DFT results

BiLuO₄ in P2/c; PBEsol; a: 5.175 Å; b lattice parameter: 5.390 Å; c-axis length: 5.386 Å; ρ: 9.907 g/cc; mean distance to the closest neighbouring atom: 2.096 Å; lattice angle β of the conventional cell: 91.63 degrees